DFT results

We ran r2SCAN+rVV10 on KICl<sub>2</sub> (space group No. 205) and found that its formation energy from the elements is -1.28 eV/atom. When Li9Hg (space group R-3m) is calculated with r²SCAN, the formation energy from the elements is -0.11 eV/atom.